Task: estimate the r²SCAN result for Hf3RuAl3Ge2 in P-62m.
Answer: wavelength (dip in reflectance) 490 nm and reflectance (dip in reflectance) 45 %

Q: What does r2SCAN+rVV10 give for PbMgSn2Br8 in No. 10?
A: The electrons per atom (filled shells, Pb 6s) is 2.0, the band centre from the valence band top (filled shells, Pb 6s) is -7.07 eV, the electrons per atom (filled shells, Pb 6p) is 1.4, the electrons per atom (filled shells, Sn 5s) is 2.0, the band centre from the valence band top (filled shells, Sn 5s) is -5.04 eV and the electrons per atom (filled shells, Sn 5p) is 1.4.

Q: What does r²SCAN give for CaSbF5 in No. 9?
A: The electron mass (along b) is 0.84 m_e, the electron mass (at 6° from c) is 1.1 m_e and the electron mass (at 6° from the normal to the bc plane) is 1.6 m_e.

Q: What does r2SCAN shifted to the HSE06 gap give for SrGdAl3O7 melilite in No. 35?
A: The onset of direct absorption at 1 per μm is 6.34 eV, the theoretical onset above band gap is 0.39 eV, the onset of direct absorption at 10 per μm is 6.98 eV, the direct absorption at 589 nm is 0.00 per μm and the efficiency of an ideal solar cell 0.5 μm thick by direct absorption is 0.0 %.